Simulation summary

| Formula | Symmetry | System | Theory | Largest on-site spin moment [μB] |
|---|---|---|---|---|
| Ba3Tb2O5Cl2 | I4/mmm | -1.2% (110) biaxial strain | DFT-HSE06 | 5.849 |